Calculated properties

optB86b-vdW gives monoclinic RbAgBi2O4 (space group C2/m) a theoretical density of 6.88 g/cm^3 and an E_hull (compound itself excluded from the hull) of 30 meV atom⁻¹. r2SCAN+rVV10 gives Li2Ba5Sr4 (space group Pbam) a theoretical density of 2.90 g/cm^3, an E_hull (compound itself excluded from the hull) of 15 meV atom⁻¹, an energy of cohesion of 2.02 eV per atom and a total density of states (TDOS) at EF of 0.76 per eV per atom. DFT (PBEsol) predicts that HfNi4Au (space group F-43m) has a theoretical density of 13.34 g/cm^3, an E_hull (compound itself excluded from the hull) of -108 meV atom⁻¹ and a total density of states (TDOS) at EF of 0.64 per eV per atom. r2SCAN+rVV10 predicts that Bi3In4S10 (space group P-1) has a theoretical density of 5.98 g/cm^3, an E_hull (compound itself excluded from the hull) of -1 meV atom⁻¹ and an energy of cohesion of 3.52 eV per atom. r2SCAN meta-GGA predicts that monoclinic Mg7Pd2Ga2 (space group C2/m) has a theoretical density of 4.24 g/cm^3, an E_hull (compound itself excluded from the hull) of 64 meV atom⁻¹, an energy of cohesion of 2.67 eV per atom and a total density of states (TDOS) at EF of 0.30 per eV per atom. r2SCAN+rVV10 predicts that tetragonal Bi2O2Te (space group I4/mmm) has a theoretical density of 9.54 g/cm^3, an E_hull (compound itself excluded from the hull) of -30 meV atom⁻¹ and an energy of cohesion of 3.64 eV per atom. r2SCAN meta-GGA gives monoclinic InSb2S4I (space group C2/m) a theoretical density of 4.78 g/cm^3, an E_hull (compound itself excluded from the hull) of 39 meV atom⁻¹ and an energy of cohesion of 3.01 eV per atom. r2SCAN meta-GGA gives orthorhombic TlCdBr3 (space group Pnma) a theoretical density of 6.05 g/cm^3, an E_hull (compound itself excluded from the hull) of -12 meV atom⁻¹ and an energy of cohesion of 2.47 eV per atom. r2SCAN+U gives monoclinic Ni2V2O7 (space group C2/m) a theoretical density of 4.24 g/cm^3 and an E_hull (compound itself excluded from the hull) of 51 meV atom⁻¹. HSE06 hybrid DFT gives Ba8ZrTi7O24 (space group I4mm) a theoretical density of 6.05 g/cm^3 and an E_hull (compound itself excluded from the hull) of 6 meV atom⁻¹. r2SCAN meta-GGA gives YIrSi3 (space group I4mm) a theoretical density of 7.12 g/cm^3, an E_hull (compound itself excluded from the hull) of 5 meV atom⁻¹, an energy of cohesion of 5.88 eV per atom and a total density of states (TDOS) at EF of 0.25 per eV per atom. r2SCAN meta-GGA gives triclinic Ca5Co3Si4O16 (space group P-1) a theoretical density of 3.52 g/cm^3, an E_hull (compound itself excluded from the hull) of 27 meV atom⁻¹ and an energy of cohesion of 5.98 eV per atom. r2SCAN meta-GGA gives hexagonal V5Ge3B (space group P63/mcm) (without spin polarization) a theoretical density of 7.09 g/cm^3, an energy of cohesion of 5.08 eV per atom and a total density of states (TDOS) at EF of 0.631 per eV per atom. r2SCAN meta-GGA predicts that tetragonal YCu2Ge2 (space group I4/mmm) has a theoretical density of 7.19 g/cm^3, an E_hull (compound itself excluded from the hull) of -46 meV atom⁻¹, an energy of cohesion of 4.49 eV per atom and a total density of states (TDOS) at EF of 0.22 per eV per atom. DFT (PBEsol) gives monoclinic Ta3V7Si6 (space group Cm) a theoretical density of 8.16 g/cm^3, an E_hull (compound itself excluded from the hull) of 31 meV atom⁻¹ and a total density of states (TDOS) at EF of 0.54 per eV per atom. r2SCAN meta-GGA gives hexagonal Y5Al3 (space group P63/mcm) a theoretical density of 3.96 g/cm^3, an E_hull (compound itself excluded from the hull) of 43 meV atom⁻¹, an energy of cohesion of 4.26 eV per atom and a total density of states (TDOS) at EF of 1.00 per eV per atom. r2SCAN meta-GGA gives orthorhombic Os5Pt (space group Cmmm) a theoretical density of 22.31 g/cm^3, an E_hull (compound itself excluded from the hull) of 153 meV atom⁻¹, an energy of cohesion of 7.56 eV per atom and a total density of states (TDOS) at EF of 0.71 per eV per atom. r2SCAN meta-GGA predicts that Au8SbO4(AsO4)7 (space group C2) has a theoretical density of 6.04 g/cm^3, an E_hull (compound itself excluded from the hull) of 29 meV atom⁻¹ and an energy of cohesion of 3.68 eV per atom. r2SCAN+rVV10 gives BaCuGa2 (space group Cmcm) a theoretical density of 6.30 g/cm^3, an E_hull (compound itself excluded from the hull) of 19 meV atom⁻¹, an energy of cohesion of 3.52 eV per atom and a total density of states (TDOS) at EF of 0.41 per eV per atom. r2SCAN meta-GGA predicts that tetragonal CaFeP (space group P4/nmm) has a theoretical density of 3.94 g/cm^3, an E_hull (compound itself excluded from the hull) of 97 meV atom⁻¹, an energy of cohesion of 4.16 eV per atom and a total density of states (TDOS) at EF of 0.09 per eV per atom. r2SCAN+rVV10 gives rhombohedral AlAsO3 (space group R-3) a theoretical density of 4.04 g/cm^3, an E_hull (compound itself excluded from the hull) of 0 meV atom⁻¹ and an energy of cohesion of 5.39 eV per atom. r2SCAN meta-GGA gives Sr3CaO4 (space group Cmmm) a theoretical density of 4.66 g/cm^3, an E_hull (compound itself excluded from the hull) of 27 meV atom⁻¹ and an energy of cohesion of 5.36 eV per atom. r2SCAN meta-GGA gives orthorhombic HoZr2Pb (space group Cmcm) a theoretical density of 8.87 g/cm^3, an E_hull (compound itself excluded from the hull) of -18 meV atom⁻¹ and a total density of states (TDOS) at EF of 0.40 per eV per atom. r2SCAN meta-GGA predicts that V-phase Ti4Ni4Si7 has a theoretical density of 5.39 g/cm^3, an E_hull (compound itself excluded from the hull) of -12 meV atom⁻¹, an energy of cohesion of 5.39 eV per atom and a total density of states (TDOS) at EF of 0.51 per eV per atom. r2SCAN meta-GGA gives GeSi7O16 (space group Immm) a theoretical density of 4.56 g/cm^3, an E_hull (compound itself excluded from the hull) of 136 meV atom⁻¹ and an energy of cohesion of 6.15 eV per atom. r2SCANh predicts that B20 CoSi (space group P213) has a theoretical density of 6.97 g/cm^3 and an E_hull (compound itself excluded from the hull) of 10 meV atom⁻¹. As measured, it has a density of 6.5 g/cm³ (B20). HSE06 hybrid DFT gives zircon-type NdCrO4 a theoretical density of 5.05 g/cm^3 and an E_hull (compound itself excluded from the hull) of -30 meV atom⁻¹. r2SCAN meta-GGA predicts that triclinic Ca7Sn16IrO32 (space group P1) has a theoretical density of 5.62 g/cm^3, an E_hull (compound itself excluded from the hull) of 177 meV atom⁻¹ and an energy of cohesion of 4.89 eV per atom. r2SCAN meta-GGA predicts that orthorhombic Ho3Cu2Ga3 (space group Cmcm) has a theoretical density of 8.82 g/cm^3, an E_hull (compound itself excluded from the hull) of 16 meV atom⁻¹ and a total density of states (TDOS) at EF of 0.52 per eV per atom. r2SCAN meta-GGA predicts that Sc2Ni (space group Fd-3m) has a theoretical density of 4.50 g/cm^3, an E_hull (compound itself excluded from the hull) of 16 meV atom⁻¹, an energy of cohesion of 4.56 eV per atom and a total density of states (TDOS) at EF of 0.83 per eV per atom. r2SCAN+U+rVV10 gives triclinic Ba16CaMn7I48 (space group P-1) a theoretical density of 5.00 g/cm^3 and an E_hull (compound itself excluded from the hull) of 5 meV atom⁻¹. r2SCAN meta-GGA gives orthorhombic Hf24Si15Sb (space group Imm2) a theoretical density of 11.02 g/cm^3, an E_hull (compound itself excluded from the hull) of 13 meV atom⁻¹, an energy of cohesion of 6.45 eV per atom and a total density of states (TDOS) at EF of 0.55 per eV per atom.